DFT results

r2SCAN predicts that monoclinic LaYPdSe3 (P21/m, monoclinic) has a nearest-neighbour bond length d(Pd–Se) of 2.55 Å, a nearest-neighbour bond length d(Y–Se) of 2.78 Å and a nearest-neighbour bond length d(La–Se) of 3.00 Å.